lithium cadmium indium telluride (LiCd2InTe4) [I-42m] by DFT (PBEsol) (remark: without LO-TO splitting) → maximum zone-center phonon frequency (no LO-TO splitting) 321 cm^-1